DFT results

According to TM, bromine at the tellurium position in Hf3S3Se2Te (P3m1) (substituted fraction x = 1/4) has a N(E) within ~0.4 eV of EF of 0.245 states/eV per atom.
According to HSE06 hybrid DFT, Co4Al13 (Pnnm) has a N(E) within ~0.4 eV of EF of 0.229 states/eV per atom.